Task: estimate the rVV10 result for a neutral Ge interstitial in Sc2Ge2Te5 (space group R3m) (36-atom cell).
Answer: density of states within about 0.4 eV of the Fermi level 0.268 states/eV per atom